DFT results

DFT-r2SCAN predicts that Sc₃AsS₂ [P3̄m1, trigonal] has an energy of formation of -1.98 eV per atom.
DFT-PBEsol gives Mn₃V₂PtC₂ [Cm, monoclinic] an energy of formation of -0.33 eV per atom.
DFT-r2SCAN predicts that the neutral point defect Ta_Mo in Ta₂WMoN₄ [P3m1, trigonal] (simulation box of 32 atoms) has a density of states within about 0.4 eV of the Fermi level of 0.270 states/eV per atom.
DFT-HSE06 predicts that the point defect As_Te in Ag₂In₂Se₃Te [C2, monoclinic] (1 in every 4 substituted) (remark: doubtful: it includes the strain energy of another functional's geometry) has a substitution energy of 1.59 eV.
DFT-PBEsol gives the (001) facet of Cu₂RhSe₄ [P2/m, monoclinic] (t_film = 11.4 Å) a work function of 5.07 eV.
r²SCAN+D3(BJ)-ATM gives the (10-11) surface of Ti4C [R-3m] (7.7 Å film) a density of states within about 0.2 eV of the Fermi level of 0.944 states/eV per atom.
MS-PBEl gives BaZnIn₃ [I4mm, tetragonal] a density of states within about 0.4 eV of the Fermi level of 0.362 states/eV per atom.
DFT-r2SCAN gives the (100) surface of Ti2Nb5Mo [I4/mmm] (6.8 Å film) a mean distance to the nearest neighbour of 2.731 Å, a distance between the film's outermost nuclei of 4.593 Å and a shortest distance between two atoms of 2.701 Å.
r²SCAN+rVV10 gives the neutral point defect Mg_Mn in Li₂MgMnF₆ [R3, rhombohedral] (simulation box of 40 atoms) a net spin moment of the cell of 15 μB and a largest spin moment on one atom of 4.385 μB.
DFT-PBEsol gives the (112̄0) facet of RaRhF₆ [R3̄m, rhombohedral] (t_film = 3.8 Å) an ionization potential of 6.53 eV.
DFT-r2SCAN gives the (001) facet of IrGe₄ [Ccce, orthorhombic] (t_film = 11.4 Å) a surface energy of 1.13 J/m².
DFT (LDA) gives the point defect Hg_Cu in Sr₃Cu₂Zn₂As₄ [P3̄m1, trigonal] (1 in every 6 substituted) a density of states within about 0.4 eV of the Fermi level of 0.155 states/eV per atom.
DFT-PBEsol gives the point defect N_O (next to 1 Ru) in Ba₃Ru₂BiO₉ [P3̄m1, trigonal] (1 in every 18 substituted) a substitution energy of 3.46 eV.
DFT-r2SCAN gives SrPdSi₃ [Fmm2, orthorhombic] a volume of 18.6 Å³ per atom.
DFT-HSE06 gives LiTlHgTe₂ [C2/m, monoclinic] a lattice constant a of 14.76 Å, a lattice constant b of 4.687 Å, a lattice constant c of 11.49 Å, a density of 6.916 g/cm³, a mean distance to the nearest neighbour of 2.937 Å and a β of the conventional cell of 126.3 °.
DFT-r2SCAN predicts that a 2D sheet of Hf₂SnS₅Se has an ionization potential of 6.60 eV.
DFT-r2SCAN gives the (100) facet of PdTi₂Ge₂ [P4/mbm, tetragonal] (t_film = 6.4 Å) a calculated band gap of 0.00 eV.
vdW-DF-cx gives the neutral point defect Zn_Mg in MgCd₂ZnS₄ [I4̄, tetragonal] (32-atom simulation cell, with respect to the elemental phases) (remark: doubtful: it includes the strain energy of another functional's geometry) a defect formation energy of 1.35 eV.
DFT-r2SCAN predicts that Nb2AlSb3 [P-4m2] has a density of states within about 0.4 eV of the Fermi level of 0.249 states/eV per atom.
rev-vdW-DF2 predicts that the point defect Lu_Sc (site 2 of 2) in Sc₆GeSe₂S₃ [C2/m, monoclinic] (1 in every 18 substituted) has a density of states within about 0.4 eV of the Fermi level of 0.461 states/eV per atom.
DFT-HSE06 gives a film with its surfaces parallel to the (100) planes of Zr₂ZnIn (thickness ≈ 11 Å, indexed as {110} in the underlying tetragonal cell) a calculated band gap of 0.00 eV.
GW (G0W0@r²SCAN) predicts that HfGeSi₂O₈ [Cmm2, orthorhombic] has a calculated widest gap near the Fermi level of 5.269 eV and a calculated gap between filled and empty levels of 5.269 eV.
DFT-PBEsol gives a film with its surfaces parallel to the (101̄0) planes of FeB₂ (roughly 10 Å in thickness, outermost Fe sites occupied by Mn) a density of states within about 0.2 eV of the Fermi level of 0.360 states/eV per atom, a spin polarisation near the Fermi level of 2.16 % and a largest spin moment on one atom of 1.033 μB.
DFT-PBEsol predicts that GaF3 [R-3c] has a calculated band gap of 5.02 eV. In the lab, it shows a band gap of 9.8 eV.